Simulation summary

We ran rev-vdW-DF2 on the surface reaction cyclo[C(O)CCH2CHCHCHCHCH](ads) → cyclo[C(O)CCH2CHCHCCHCH](ads) + H(ads) on Rh(100) (remark: not checked against measurements) and found that its reaction energy (each species adsorbed separately) is -0.18 eV.